First-principles data

crystal  system  method  remark  initial-state Ga 1s binding-energy shift (relative to its element's mean in the defect-free film) [eV]  initial-state Ga 1s binding-energy shift (relative to the same atom without the defect) [eV]
amorphous InGaZnO4 (cooled at 3 K/ps)  Ga atom (bonded to 4 O; 2.96 Å from the defect) at interstitial H (charge -1; as H on metal; nearest metals Zn at 1.5 Å, Ga at 2.5 Å, Ga at 2.7 Å, In at 2.9 Å and Ga at 3.0 Å)  DFT (r2SCAN)  not checked against measurements; a learned potential made the glass; usually not the lowest form at this charge; includes a lasting rearrangement of the glass; without the cell's charged background, about 0.2 eV higher per unit of positive charge; with the core hole its sign may differ  0.14  0.18